First-principles data

## Sn<sub>2</sub>GeSi in P3m1, +3% [0001] uniaxial strain
LAK results
DOS near E<sub>F</sub> (about ±0.2 eV): 0.209 states/eV per atom
average v<sub>F</sub>: 4.717 10⁵ m/s

## tetragonal lead titanate in P4mm, biaxial ε<sub>∥</sub> = -1%, (001) plane
DFT-PBEsol results
static ε<sub>r</sub>: 51.0
lab value: unstrained PbTiO3 (P4mm): static permittivity 200 (ceramic, approximate)